DFT results

We ran PBEsol + non-self-consistent spin-orbit coupling on rescaled r2SCAN geometries on a free-standing 1.16 nm thick (100) film of cubic Nb (space group #229) (7-monolayer film, J ∥ [001], 300 K) (remark: not checked against measurements) and found that its width-normalized ballistic conductance is 17.4 G₀/nm, its Sharvin conductance per unit area is 1.17 ×10¹⁵ S/m², its area-normalized ballistic conductance relative to bulk is 0.593 and its ratio of electrical conductivity to that of the bulk for a common constant relaxation time is 0.451.

When an isolated slab with 6 metal-atom layers built from bulk antipolar Pbca HfO2 in the (100) orientation (hkl in the 10.0 × 5.2 × 5.0 Å cell setting, 1 H2O/26 Å² adsorbed on each face) is calculated with r2SCAN+rVV10 (remark: not checked against measurements), the surface stress along the 5.04 Å cell edge (tensile positive) is -3.01 N/m, the transverse surface stress (90° to the 5.04 Å cell axis, tensile > 0) is 0.41 N/m and the unsigned shear surface stress along the cell's 5.04 Å side is 0.33 N/m.

We ran HSE06-D3//r2SCAN+rVV10 on TaCl5/Si(111):CH3, with each top-layer Si bonded to a single CH3 (molecularly adsorbed at 0.87 per nm²) (remark: not checked against measurements; the gap nearly closes, so it's sensitive to the cell and method) and found that its E_slab+ads − E_slab − E_ads,free is -0.49 eV.

When the (10-11) surface of NbSi2 (space group P6422) (outer planes as cut: Si/Si/Si/Si at depths of 0.0/0.6/0.7/1.3 Å) is calculated with optB88-vdW//rev-vdW-DF2 (remark: not checked against measurements), the work function φ is 5.15 eV. In experiments on NbSi2 (P6222), the work function is 4.19 eV (298 K).

When CH3CH2OH* → CH2CH2OH* + H* on Mo(110) precovered with 5.3 Br/nm² (A = 1.12 nm²) is calculated with RPBE//rev-vdW-DF2 (remark: any barrier to entering the layer is left out), the transition-state energy relative to the gas-phase reactant is 1.49 eV.

We ran HSE06 ΔSCF on r2SCAN+rVV10 geometries on a Mg atom (bonded to 6 C, and to 2 O of the surface) of intact adsorbed MgCp2 on a-InGaZnO4 with OH coverage of 6.9 nm⁻² (surface coverage 0.86 nm⁻²) (remark: its lab check passed, but had no case like this; one small patch, and a learned potential made the glass; the surface is metastable, as it has a lower form; partly dissociated, with a bond stretched by over 18%; its calibration, in a metal, may not carry over; a bond of the surface opens) and found that its Mg 2p3/2 XPS peak position on a binding-energy scale zeroed at the adsorbate-free surface's vacuum level and calibrated with one measured line is 55.42 eV.

When the reaction (Cp)* + O* → cyclo[CCHCHCHCH]* + OH* on Ru(0001) is calculated with harmonic transition-state theory on r2SCAN+rVV10//rev-vdW-DF2 (remark: the same calculation in rev-vdW-DF2 missed its lab check on barriers), the common logarithm of the rate constant of the forward reaction in s⁻¹ per site, at 200 °C and unit coverages is -5.4, the common logarithm of the rate constant of the forward reaction in s⁻¹ per site, at 300 °C and unit coverages is -2.2, the common logarithm of the rate constant of the forward reaction in s⁻¹ per site, at 400 °C and unit coverages is 0.1 and the log10 of the reverse reaction rate per site in s⁻¹ at unit coverages and 300 °C is 6.9.

When atomic H adsorbed on β-Si3N4(0001) with 6.0 Si-H and 6.0 NH per nm² (coverage of 0.67 nm⁻²) is calculated with rev-vdW-DF2//r2SCAN+rVV10 (remark: not checked against measurements), the E_slab+ads − E_slab − E_ads,free is -0.15 eV and the binding energy relative to ½ H2 (negative = more stable than ½ H2) is 2.28 eV.

When lithium diffusing interstitially in orthorhombic titanium silicide TiSi2 (space group #70) (a is the shortest and c the longest lattice vector) is calculated with RPBE on r2SCAN geometries (remark: not checked against measurements), the migration energy along [110] is 0.39 eV, the migration barrier in all three dimensions is 0.61 eV and the E_sol of Li at the highest saddle point (μ_Li = E_bulk) is 2.78 eV.

We ran DFT (r2SCAN) on off-center C on Al's site in cubic Al-Ca compound Al2Ca (space group #227) and found that its relaxation volume in a 192-site supercell is -3.7 Å³, its nearest defect atom–Al distance is 2.02 Å, its displacement of the C defect atom from its site center is 1.20 Å and its Q_Bader(C), defect atom is -2.90 e.

When an O atom (bonded to 2 C) of gaseous dimethyl ether (Me2O) (isolated molecule) is calculated with RPBE ΔSCF on r2SCAN+rVV10 geometries, the vacuum-referenced O 1s core-level binding energy calibrated against one experimental peak is 538.61 eV and the O 1s chemical shift referenced to the oxygen atom bonded to 2 H in the free H2O molecule is -1.29 eV.

When an O atom (bonded to H and O, and to Ir of the surface; donating an H bond to O) of intact adsorbed H2O2 on (2×2) phase of fcc-site O on Ir(111) at 1/4 ML coverage (surface coverage 0.98 nm⁻²) is calculated with r2SCAN on r2SCAN+rVV10 geometries (remark: at best metastable, as a reacted form is lower), the ground-state partial charge on O from Bader analysis is -0.67 e, the Bader charge on core-ionised O, counting the hole's positive charge is -0.53 e and the increase in the adsorbate's Bader electron population with the core hole (an overestimate of the charge transfer) is 0.70.

We ran LAK on r2SCAN geometries on a Ga atom (neighbours O at 1.85, 1.88, 1.91, 1.97 and 2.02 Å; nearest metal Ga at 2.84 Å; 5.26 Å from the defect) at an O vacancy (charge +1; the missing O was bonded to 3 Ga; nearest metals Ga at 1.8 Å, Ga at 2.1 Å, Ga at 3.0 Å, Ga at 3.2 Å and Ga at 3.3 Å) in a-Ga2O3 (remark: not checked against measurements; a learned potential made the glass; the isotropic part lacks core polarization; this form is never the stable one in HSE06) and found that its Ga-69 isotropic HFCC is 25.2 MHz, its principal hyperfine parameter Aii(⁶⁹Ga), smallest by absolute value is 23.5 MHz, its ⁶⁹Ga hyperfine principal value (intermediate in magnitude) is 23.6 MHz and its gallium-69 principal hyperfine parameter A of largest magnitude is 28.5 MHz.

When an isolated pair of neutral P and Fe atoms (lowest electronic state found, positive if the Fe end is positive) is calculated with scalar-relativistic r2SCAN, the net electric dipole at a pair distance of 0.2 Å is -4.86 D, the net electric dipole at a pair distance of 0.25 Å is -3.07 D, the net electric dipole at a pair distance of 0.3 Å is -3.05 D, the net electric dipole at a pair distance of 0.35 Å is -3.07 D, the net electric dipole at a pair distance of 0.4 Å is -1.19 D and the net electric dipole at a pair distance of 0.45 Å is 0.85 D.

We ran optB88-vdW//r2SCAN+rVV10 on the reaction Ta(NMe2)5 → Ta(NMe2)4* + NMe2* (Ta(NMe2)5 = pentakis(dimethylamido)tantalum) at a full inhibitor layer of (dimethylamino)trimethylsilane (bound by SiMe3(NMe2) → SiC5H14N* + ½ H2; 2.0 per nm²), less one molecule per cell, on bare W(110) (1.48 nm² cell) (remark: not checked against measurements; the top may be a constrained point on the way into the layer) and found that its transition-state energy referenced to the reactants at infinite separation is -0.42 eV and its increase in TS energy caused by the inhibitor, relative to the uninhibited surface, each at its best site is 1.53 eV.

When a free-standing 1.11 nm thick (0001) film of hexagonal molybdenum phosphide MoP (space group #187) (7 atomic layers, Mo-terminated on both sides, ordered H adlayer of 5.5 atoms/nm² on the top surface, T = 300 K, transport along [11-20]) is calculated with PBEsol on rescaled r2SCAN geometries (remark: not checked against measurements), the Sharvin conductance per unit width with EF shifted by -0.2 eV is 9.42 G₀/nm, the Sharvin conductance per unit width with EF shifted by -0.1 eV is 9.77 G₀/nm, the Sharvin conductance per unit width with EF shifted by +0.1 eV is 8.42 G₀/nm and the Sharvin conductance per unit width with EF shifted by +0.2 eV is 6.98 G₀/nm.